First-principles data

diamond cubic silicon (Fd-3m, No. 227), (001) facet, 21.8 Å film, hydrogen-capped by r2SCAN (remark: doubtful: it includes the strain energy of another functional's geometry) -> surface energy referenced to the bulk and molecular H2 0.530 J m⁻²
polar orthorhombic hafnium oxide (Pca2_1, No. 29) by r2SCAN -> calculated maximum bandgap in the neighbourhood of the Fermi energy 4.969 eV, calculated energy gap between occupied and unoccupied states 4.969 eV; vs lab value: HfO2 (phase not stated): band gap 6.07 eV
tetragonal MoTaN (P4/nmm, No. 129) by WC -> density of states within about 0.2 eV of the Fermi energy 0.250 states/eV per atom
trigonal Ga6P2NAs3 (P31m, No. 157) by PBE -> density ρ 4.887 g/cm^3, average nearest-neighbor distance 2.243 Å, a 6.670 Å, length of lattice vector c 6.342 Å, average bond length from P to its 4 closest atoms 2.447 Å, average bond length from N to its 4 closest atoms 2.043 Å
EuOs4Sb12 (Im-3), neutral Os vacancy, 34-atom cell by PBE -> total magnetic moment per cell 13.02 μ_B, maximum local spin moment 6.822 μ_B
rhombohedral Cs2ClBr (R-3m, No. 166) by PET-OMAD-S (machine-learned potential) -> arithmetic mean of the Voigt and Reuss shear moduli 6.17 GPa, Young's modulus (Voigt–Reuss–Hill average) 15.84 GPa, elastic tensor component C11 20.28 GPa, elastic tensor component C12 7.09 GPa, elastic tensor component C13 9.65 GPa, elastic tensor component C33 16.48 GPa
rhombohedral BiNa2SbO6 (R3, No. 146), Mg_{Na} (site 2 of 2), 1 in 8 by PBE -> substitution energy E_sub -1.38 eV
B2 MnV, (110) facet, 4.0 Å film by PBEsol (remark: doubtful) -> electron work function 4.66 eV
monoclinic GeSi3 (C2/m, No. 12), neutral Si_{i}, 32-atom cell, Ge-rich by PBE (remark: doubtful: it includes the strain energy of another functional's geometry) -> formation enthalpy 3.79 eV
Co2NiSi6 (I4/mmm), (100) surface, 3.8 Å film by LDA (remark: doubtful: it includes the strain energy of another functional's geometry) -> γ_surf 1.94 J m⁻²
GeBi2Te4, neutral Bi_{Te} (6-fold site) in a sheet, under +1% of biaxial strain in its plane, 28-atom cell by r2SCAN (remark: doubtful) -> total magnetic moment per cell 1 μ_B, maximum local spin moment 0.139 μ_B
orthorhombic antimony selenide (Pnma, No. 62), isolated sheet, 3 layers by LDA -> E_vac − E_CBM 4.56 eV; vs lab value: Sb2Se3 (Pnma): electron affinity 4.15 eV